compound  space group  functional  result
Ga3In3N4Sb2  No. 8  vdW-DF  formation energy from the elements 0.00 eV/atom
InN3Sc2  No. 164  DFT-PBE  lowest optical phonon frequency at Γ (imaginary shown as negative) 112.2 cm⁻¹; average high-frequency dielectric constant 9.538; n_avg (long-wavelength limit, mean over directions) 3.088; optical birefringence (extraordinary minus ordinary) -0.049